Calculated properties

At the HSE06 hybrid DFT level, a (100) thin film of Zn<sub>5</sub>Au<sub>2</sub>Co (about 8 Å thick, orientation given in the ordered crystal's axes, with silver in place of the outermost gold) shows a density of states within about 0.2 eV of the Fermi level of 0.284 states/eV per atom, a spin polarisation near the Fermi level of -12.87 % and a largest spin moment on one atom of 1.847 μB.

At the HSE06 hybrid DFT level, a (100) slab of tetragonal TiZrAs (I4/mmm) (7.5 Å thin film) shows a work function of 3.73 eV.

According to HSE06 hybrid DFT, a (100) slab of orthorhombic Ru<sub>5</sub>Ta<sub>2</sub>As (Pbam) (13.5 Å thin film) has a density of states within about 0.2 eV of the Fermi level of 0.340 states/eV per atom.

According to GGA-PBEsol, hexagonal Mg<sub>5</sub>Sr (P6/mmm) has a density of states within about 0.4 eV of the Fermi level of 0.592 states/eV per atom.